Calculated properties

When CdPdF6 (space group R-3) is calculated with HSE06, the calculated band gap is 4.08 eV. When Ba2AuI5 (space group C2/m) is calculated with HSE06, the formation energy is -1.53 eV/atom. We ran r2SCAN+U on NiFe2O4 (space group C2) and found that its density is 5.31 g/cm³ and its energy above competing phases is 77 meV/atom. Measurements on NiFe2O4 (spinel, Fd-3m) find a density of 5.268 g/cm³. When BaBeO2 (space group I4/mcm) is calculated with r2SCAN+rVV10, the density is 4.79 g/cm³ and the cohesive energy is 5.68 eV/atom.